DD-PBE0 on HSE06 geometries run on zinc-blende gallium arsenide, vacancy–Se defect pair (V_Ga–Se_As), charge 0, spin 1, about Cs symmetry, nucleus: Ga with 4 As at 2.46 to 2.48 Å, 4.52 Å from the atom with the most spin, mean of 2 alike (remark: the ground state is unsure; the isotropic part lacks core polarization) finished: Fermi contact term for ⁶⁹Ga = 17.1 MHz, dipolar hyperfine coupling T(⁶⁹Ga) (A∥ = A_iso + 2T) = 4.42 MHz
HSE06 run on wurtzite gallium nitride, substitutional K impurity at the Ga site, charge +1, spin 3/2, about Cs symmetry, nucleus: Ga with 4 N at 1.95 Å, 2.79 Å from the atom with the most spin (remark: a state with opposed spins is lower; the ground state is unsure; the isotropic part lacks core polarization) finished: Fermi contact term for ⁶⁹Ga = -3.46 MHz, dipolar hyperfine coupling T(⁶⁹Ga) (A∥ = A_iso + 2T) = 0.12 MHz
DD-PBE0 on HSE06 geometries run on beta-gallium oxide (C2/m), Sn–N defect pair (Sn_Ga–N_O), charge +1, spin 1/2, on the Ga site with 6 O at a mean 2.00 Å and the O site with 3 Ga at a mean 1.87 Å, about Cs symmetry, nucleus: Ga with 4 O at 1.82 to 1.89 Å, 3.46 Å from the atom with the most spin, mean of 2 alike (remark: the isotropic part lacks core polarization) finished: Fermi contact term for ⁶⁹Ga = -7.20 MHz, dipolar hyperfine coupling T(⁶⁹Ga) (A∥ = A_iso + 2T) = 0.35 MHz
PBEsol on HSE06 geometries run on cubic gallium phosphide, Si–N defect pair (Si_Ga–N_P), charge 0, spin 1/2, about Cs symmetry, nucleus: Ga with 4 P at 2.35 to 2.41 Å, 4.07 Å from the atom with the most spin, mean of 2 alike (remark: probably depends on the cell's size; the isotropic part lacks core polarization) finished: Fermi contact term for ⁶⁹Ga = 186 MHz, dipolar hyperfine coupling T(⁶⁹Ga) (A∥ = A_iso + 2T) = 4.13 MHz
r²SCAN on HSE06 geometries run on theta-alumina, N–Ga defect pair (N_O–Ga_Al), charge 0, spin 1/2, on the Al site with 4 O at a mean 1.77 Å and the O site with 3 Al at a mean 1.79 Å, about C1 symmetry, nucleus: Ga with 3 O at 1.82 to 1.86 Å and 1 N at 1.85 Å, part of the defect, 1.85 Å from the atom with the most spin (remark: the isotropic part lacks core polarization; in a test radical the isotropic part was over 25% off the all-electron value) finished: Fermi contact term for ⁶⁹Ga = -138 MHz, dipolar hyperfine coupling T(⁶⁹Ga) (A∥ = A_iso + 2T) = 3.76 MHz